First-principles data

a mean-field microkinetic model on rev-vdW-DF2 (worse than guessing on published processes) run on Ir(C₂H₄)₂(acac)/purge/H₂/purge cycle for thermal ALD of Ir on Ir(111), doses: 10 Pa for 2 s then 100 Pa for 10 s, with 5 s purges, acac: acetylacetonate (remark: this model missed its lab check; the model has no sink for the precursor's carbon, so any that stays limits growth; unlimited, CVD-like growth from an endless supply of gas, with solid C favoured) finished: net areal density of Ir atoms added per cycle at 400 °C = 1.5 atoms/nm²
r²SCAN+rVV10 run on (112̄0) surface of α-AlF₃, ligand transfer F* + HCl → Cl* + HF, which hands Cl to a top Al atom (originally bonded to 5 F), 1.39 nm^2 surface supercell (remark: not checked against measurements) finished: adsorption energy before reaction (negative if bound) = -0.85 eV, E_rxn, isolated reactants to isolated products = 0.27 eV, reaction energy with products still adsorbed, relative to the separated reactants = -1.03 eV, energy change on desorption of the gaseous product = 1.31 eV
PBE0-D3(BJ)//ωB97X-D3(BJ) run on gas-phase dissociative electron attachment e⁻ + GeHEt2 → GeEt2 + H⁻ (remark: not checked against measurements) finished: 0 K thermochemical limit for the reaction = 1.75 eV
a collision-limit estimate on PBE0-D3(BJ) run on gas-phase reaction MoCl2(NH2)3 → MoCl(NH2)3 + Cl (remark: not checked against measurements; a ground state's spin is unsure) finished: log10 of an upper bound on the high-pressure rate constant in s⁻¹ at 200 °C = -18.0, log10 of an upper bound on the high-pressure rate constant in s⁻¹ at 300 °C = -11.7, log10 of an upper bound on the high-pressure rate constant in s⁻¹ at 400 °C = -7.3
r²SCAN+rVV10 run on α-PbO₂-type TiO₂ supercell (8 formula units) containing 1 W_Ti and 2 N_O substitutional defects, relaxed to zero stress, lowest-energy configuration sampled, SG C2 (remark: not checked against measurements; the α-PbO2-type cell's phonons weren't tested) finished: shortest lattice parameter = 4.552 Å, median cell edge length = 4.899 Å, longest cell parameter = 5.550 Å, volume per formula unit = 30.94 Å³, largest deviation of an atom from its ideal position = 0.08 Å
r2SCAN run on substitutional Zn on the Ni site at the Σ3 (112)[11̄0] symmetric tilt grain boundary of CsCl-type NiAl, most energetically favourable site, 1 impurity atom per 0.80 nm² finished: distance between the zinc solute and its closest nickel neighbor = 2.41 Å, distance between the zinc solute and its closest aluminum neighbor = 2.53 Å, volume of the Voronoi polyhedron around the Zn solute = 12.8 Å³
B2GP-PLYP-D3(BJ)//ωB97X-D3(BJ) run on gas-phase DEA reaction SnF₃Br + e⁻ → SnF₂Br⁻ + F (remark: not checked against measurements) finished: 0 K thermochemical limit for the reaction = 0.38 eV
r²SCAN+rVV10 run on MnCl₂(101̄4) slab, top Mn atom (originally bonded to 5 Cl) carrying 2 acac (the surface has 2 Cl fewer), 1.58 nm^2 surface supercell finished: atoms-in-molecules (AIM) Bader charge of Mn = 1.52 e, total ligand charge from Bader analysis = -1.50 e, displacement of the Mn atom toward the vacuum = 0.42 Å, bond length from the Mn atom to its nearest bonded surface atom = 2.51 Å, CN of Mn to the surface (remaining bonds, excluding ligands) = 3
rev-vdW-DF2 + harmonic transition-state theory run on inward migration of H at the CoSi₂(111) surface with Si termination, the most weakly bound atom of an adsorbed layer of 10.1 H atoms/nm² (5 per cell), with the others left on the surface, from its most stable site on the surface to that up to 2.58 Å deep, no tunneling (remark: not checked against measurements; the thin clean slab is slightly more stable with its upper planes slid; rough, as the saddle is mainly a motion of other atoms; the saddle leads to a state with another adatom moved) finished: rate constant at 200 °C expressed as log₁₀(k/s⁻¹) = -4.9, rate constant at 300 °C expressed as log₁₀(k/s⁻¹) = -1.8, rate constant at 400 °C expressed as log₁₀(k/s⁻¹) = 0.4
PW6B95-D3(BJ)//ωB97X-D3(BJ) run on bimolecular gas-phase insertion step SiF₂ + InCl₃ → In(SiClF₂)Cl₂ finished: heat of reaction ΔH at 298 K = -155.5 kJ mol⁻¹
rev-vdW-DF2 run on β-Si3N4(0001) with 6.0 NH2 and 6.0 NH per nm², band of the scissor of NH2 bonded to two Si (one mode per cell) at the reacting site after the step N-MoF5* + N2H4 → N-MoF4(NHNH2)* + HF (earlier: MoF6 binds at N-H and loses F as HF; one surface proton had also moved), 1.5 nm² cell (remark: such values missed their lab check in r2SCAN+rVV10; the product may have lower forms) finished: ω_harm = 1537 cm^-1
ωB97M-V/SMD//B3LYP-D4 run on the third intermediate in the aqueous cleavage of the Si-O bond of Si(NH2)2(OH)-OSiH3 (a cluster model of silicon oxynitride) by water, 3 further explicit waters, in pure water, associative path; at this point: adduct finished: Wiberg index of the scissile Si–O bond to the leaving group = 0.56, IAO-derived charge of the silicon center = 1.79 e, IAO charge on the leaving O = -1.04 e
r²SCAN ΔSCF run on a-InGaZnO₄ (cooling rate 3 K/ps), nearest metal to an H on metal at an O vacancy holding two H (charge 0) (remark: not checked against measurements; a learned potential made the glass; some sites include a lasting rearrangement of the glass) finished: Ga 2p BE shift vs. the defect-free film's Ga mean (average of 5 Ga sites) = -0.02 eV, minimum Ga 2p core-level binding-energy shift over 5 Ga sites (relative to the Ga mean in the defect-free film) = -0.21 eV, highest Ga 2p core-level shift among 5 Ga sites, relative to the mean Ga 2p binding energy of the defect-free film = 0.22 eV, 1σ of the Ga 2p CLS (N = 5 sites with Ga as that atom) = 0.16 eV, In 3d BE shift vs. the defect-free film's In mean (average of 5 In sites) = -0.01 eV, minimum In 3d core-level binding-energy shift over 5 In sites (relative to the In mean in the defect-free film) = -0.33 eV
rev-vdW-DF2 run on the reaction CHCO* → CHC* + O* on Pt(111) (remark: this method missed its lab check) finished: forward activation barrier from the adsorbed reactant = 2.82 eV
rev-vdW-DF2 run on AlMe3 adsorbed on bare Co(0001), coverage 1.19 per nm², reacted: split into AlCH3 (on Co) and 2 × CH3 (on Co), 2 Al-C bonds opened (remark: the same calculation in r2SCAN+rVV10 missed its lab check; counts from the monomer, though the vapour can be largely dimers) finished: reaction energy for chemisorption from the gas, with reaction at the surface (negative = exothermic) = -2.12 eV
harmonic transition-state theory on optB88-vdW//rev-vdW-DF2 run on H-transfer step from adsorbed CH₃CH₂CH₂CH₂ to the Ru(101̄1) surface, CH₃CH₂CH₂CH₂* → CH₃CH₂CH₂CH* + H* (remark: the same calculation in rev-vdW-DF2 missed its lab check on barriers) finished: log10(k1/s⁻¹), forward step, T = 200 °C = 10.3, log10(k1/s⁻¹), forward step, T = 300 °C = 10.8, log10(k1/s⁻¹), forward step, T = 400 °C = 11.2, 300 °C reverse rate constant per site at unit coverages, log10(k/s⁻¹) = 6.3